Calculated properties

LDA run on Cs2AgBiBr6 (Fm-3m), Cd substituting for Ag, 1 in 4 finished: computed energy gap between occupied and unoccupied states = 0.000 eV
GGA-PBE run on monoclinic tungsten diphosphide(100) slab (C2/m, #12), t_film = 11.2 Å finished: electronic DOS in a window of about ±0.2 eV centered on the Fermi energy = 0.465 states/eV per atom
GGA-PBEsol run on NiAgIn4 (I422), (100) surface, 10.0 Å film finished: surface energy = 0.68 J m⁻²
MACE-MPA-0 (machine-learned potential) run on rhombohedral Sc₂GaAlO₆ (R3, #146) finished: ΘD (elastic) = 670.4 K
RPBE run on tetragonal LiLaSb₂ (P4/nmm, #129) (remark: doubtful) finished: electronic DOS in a window of about ±0.4 eV centered on the Fermi energy = 0.243 states/eV per atom
GGA-PBE run on GeSiO4 (C2221), (110) surface, 10.2 Å film finished: CBM depth below vacuum = 4.41 eV
HSE06@PBE run on rhombohedral Ge₃Si(112̄0) slab (R3m, #160), H-terminated 8.0 Å slab finished: computed band gap Eg = 1.73 eV
LDA run on La2Si3O9 (P63/m), Ga substituting for Si, 1 in 6 (remark: doubtful) finished: total magnetic moment per cell = 0.389 μB, maximum site-projected spin moment = 0.064 μB
GGA-PBE run on HfSTe, two-dimensional structure, in-plane strain εxx = εyy = +2% finished: unit cell dimension a = 3.875 angstrom, thickness excluding van der Waals radii = 3.130 angstrom
r²SCAN+rVV10 run on thortveitite-type cadmium pyroarsenate(110) slab, t_film = 16.4 Å (remark: doubtful: it includes the strain energy of another functional's geometry) finished: surface energy = 0.71 J m⁻²
MACE-MPA-0 (machine-learned potential) run on hexagonal Ge₃Si₃N₈ (P6̄, #174), neutral N vacancy (next to 3 Si), vs. pure elements, 28 atoms/cell finished: E_form = 4.49 eV
vdW-DF-cx run on C14 HfAl₂, Zr substitutional on Hf, 1 of 12 replaced finished: electronic DOS in a window of about ±0.4 eV centered on the Fermi energy = 0.356 states/eV per atom
GGA-PBE run on orthorhombic Pd₃B (Pnma, #62) finished: electronic DOS in a window of about ±0.4 eV centered on the Fermi energy = 0.382 states/eV per atom
r²SCAN run on Ta₂Sn₄S₁₀TeSe, two-dimensional structure finished: electronic DOS in a window of about ±0.4 eV centered on the Fermi energy = 0.208 states/eV per atom, mixing enthalpy ΔH_mix with respect to TaSn₂S₅Se and TaSn₂S₅Te in the same 2D structure = 0.348 meV/atom
PET-OMAD-S (machine-learned potential) run on rhombohedral MoSiC₂ (R3m, #160) (remark: without LO-TO splitting) finished: highest-frequency Γ mode without LO–TO splitting = 779 cm^-1
r²SCAN run on HfCoNiSi2 (C2/m), Ge substituting for Si (next to 3 Co, 1 Ni and 1 Si), 1 in 12 finished: ΔE_sub = 0.87 eV